Calculated properties

Task: estimate the rVV10 result for IrSF (space group P3m1) (remark: without LO-TO splitting).
Answer: highest optical phonon frequency at Γ 443 cm⁻¹

Q: What does MACE-MPA-0+D3(BJ) (machine-learned potential) give for a neutral Cd interstitial in Cd4ZnS4Te (space group Imm2) (30-atom cell, from the pure elements)?
A: The E_f is 1.30 eV.

Q: What does HSE06 hybrid DFT give for Pt4La3Ge2 (space group C2/m)?
A: The density of states within about 0.4 eV of the Fermi energy is 0.537 states/eV per atom.

Task: estimate the HSE12s result for the (100) surface of Zr3SiO (space group Cmcm) (7.0 Å film) (remark: doubtful: it includes the strain energy of another functional's geometry).
Answer: surface energy per unit area 2.09 J/m^2

Task: estimate the GGA-PBEsol result for Rh3Mn3LaP4 (space group P-6m2).
Answer: cell parameter a 6.814 Å, c lattice constant 3.633 Å, crystal density 8.371 g/cc, average nearest-neighbor distance 2.429 Å and average distance d_avg from La to the 12 nearest atoms 2.986 Å

Task: estimate the GGA-PBEsol result for a substitutional Cr impurity at the Al site in YAP (yttrium orthoaluminate) (1 in 8).
Answer: calculated width of the largest electronic gap close to E_F 2.276 eV and calculated energy gap between occupied and unoccupied states 2.276 eV

Task: estimate the HSE06 hybrid DFT result for a substitutional Na impurity at the Mg site (next to 1 S and 3 Se) in CdMgSSe (space group Cm) (1 in 8).
Answer: calculated width of the largest electronic gap close to E_F 2.057 eV, calculated energy gap between occupied and unoccupied states 0.000 eV, total spin moment per cell 1 Bohr magnetons and largest single-site spin moment (m_max) 0.265 Bohr magnetons

Task: estimate the GGA-PBEsol result for F substituting for O in Zr5Pb3O (space group P63/mcm) (1 in 4).
Answer: ΔE_sub 1.38 eV

Q: What does vdW-DF-C09 give for a substitutional Cu impurity at the Ni site (site 2 of 2) in Ni3Pt5 (space group P4/mmm) (16.7% Cu)?
A: The density of states within about 0.4 eV of the Fermi energy is 1.402 states/eV per atom, the spin polarization near E_F is -27.24 %, the total spin moment per cell is 6.317 Bohr magnetons and the largest single-site spin moment (m_max) is 0.769 Bohr magnetons.

Task: estimate the r2SCAN meta-GGA result for RhLaBN (space group P4/nmm).
Answer: density of states within about 0.2 eV of the Fermi energy 0.204 states/eV per atom

Q: What does DFT-LDA give for the (11-20) face of AuBa2P (space group R3m) (11.4 Å film)?
A: The ionisation energy is 3.09 eV.

Task: estimate the TASK result for IrTa3Zr2 (space group P6_3/mmc).
Answer: density of states within about 0.4 eV of the Fermi energy 0.570 states/eV per atom

When Hf3N4 (cubic Th3P4 type, I-43d) is measured, the band gap is 1.8 eV (nearly direct; spectroscopy combined with theory, soft X-ray spectroscopy).
Task: estimate the HSE06 hybrid DFT result for hafnium(IV) nitride (space group R-3m).
Answer: calculated direct gap E_g,dir 2.592 eV

Task: estimate the r2SCAN meta-GGA result for Zn8S3Se3Te2 (space group P3m1).
Answer: cell parameter a 4.013 Å and c lattice constant 26.30 Å

Q: What does TASK give for a substitutional Co impurity at the Cu site in wurtzite-stannite MnCu2SiSe4 (1 in 8)?
A: The total spin moment per cell is 21.98 Bohr magnetons and the largest single-site spin moment (m_max) is 4.526 Bohr magnetons.

Q: What does r2SCAN-L give for Nb substituting for Ta (next to 2 Ir and 6 W) in Ta4W3Ir (space group Pmmm) (1 in 16)?
A: The density of states within about 0.4 eV of the Fermi energy is 0.525 states/eV per atom.